Computed values

According to r²SCAN+rVV10, Fe2Ni9Pb (P4/mmm) (on the lattice of Fe2Ni9Ge) has a magnetic moment per atom of 0.94 Bohr magnetons per atom.